First-principles data

4H-silicon carbide, calcium hopping between interstitial positions, charge state +2 by r2SCAN meta-GGA (remark: this method missed its lab check) → activation energy for migration in the (0 0 1) plane 2.72 eV